Computed values

- (010) orthorhombic Nb2Co3Ag surface (Ama2, no. 40), 4.1 Å thick film: HSE mean density of states in a window of roughly ±0.2 eV centred on EF 0.410 states/eV per atom, spin polarisation in the vicinity of the Fermi level -24.49 %, largest atomic spin magnetic moment 2.190 Bohr magnetons
- (110) tetragonal Sc5Ru4Au surface (P4/mmm, no. 123), 4.5 Å thick film: LDA (remark: doubtful) mean density of states in a window of roughly ±0.2 eV centred on EF 0.665 states/eV per atom
- (10-11) rhombohedral PtPd3Cu3 surface (R-3, no. 148), 11.0 Å thick film: r²SCAN mean density of states in a window of roughly ±0.2 eV centred on EF 0.946 states/eV per atom
- (100) monoclinic Mg3Ag2Ga9 surface (C2/m, no. 12), 12.0 Å thick film: HSE12 (remark: doubtful) mean density of states in a window of roughly ±0.2 eV centred on EF 0.270 states/eV per atom
- (110) monoclinic Ti6C5 surface (C2/m, no. 12), 8.7 Å thick film: LDA mean density of states in a window of roughly ±0.2 eV centred on EF 0.429 states/eV per atom
- ScZr2Fe, (001)-oriented slab, thickness: approx. 8 Å, indexing: ordered cell, substitution: Mn for outermost Fe: GGA-PBEsol mean density of states in a window of roughly ±0.2 eV centred on EF 1.351 states/eV per atom
- WCr5 (C2/m), (110) surface, 11.0 Å film: optPBE-vdW mean density of states in a window of roughly ±0.2 eV centred on EF 1.025 states/eV per atom
- ScZrZn2, (010)-oriented slab, roughly 14 Å in thickness, a {110} face of the cubic parent, outermost scandium substituted with lithium: HSE mean density of states in a window of roughly ±0.2 eV centred on EF 0.543 states/eV per atom
- tetragonal WMo6 (I4/mmm, no. 139): r²SCAN mean density of states in a window of roughly ±0.2 eV centred on EF 0.547 states/eV per atom
- MgAgZn2 (I-4m2), (100) surface, 8.2 Å film: HSE mean density of states in a window of roughly ±0.2 eV centred on EF 0.269 states/eV per atom
- (100) tetragonal CrCo3 surface (I4/mmm, no. 139), 5.2 Å thick film: r²SCAN mean density of states in a window of roughly ±0.2 eV centred on EF 0.925 states/eV per atom, spin polarisation in the vicinity of the Fermi level -8.31 %, largest atomic spin magnetic moment 3.638 Bohr magnetons
- (110) tetragonal Fe6Co surface (I4/mmm, no. 139), 4.0 Å thick film: GGA-PBEsol mean density of states in a window of roughly ±0.2 eV centred on EF 1.140 states/eV per atom, spin polarisation in the vicinity of the Fermi level -47.95 %, largest atomic spin magnetic moment 2.681 Bohr magnetons